First-principles data

Task: estimate the GGA-PBEsol result for the hafnium zirconium titanium nitride Hf2ZrTiN4 [C2/m] (sheared by +1.5% between the [001] and [010] axes).
Answer: density of states within about 0.2 eV of the Fermi level 0.356 states/eV per atom, energy relative to the unstrained cell 1.329 meV/atom and shear stress 2.590 GPa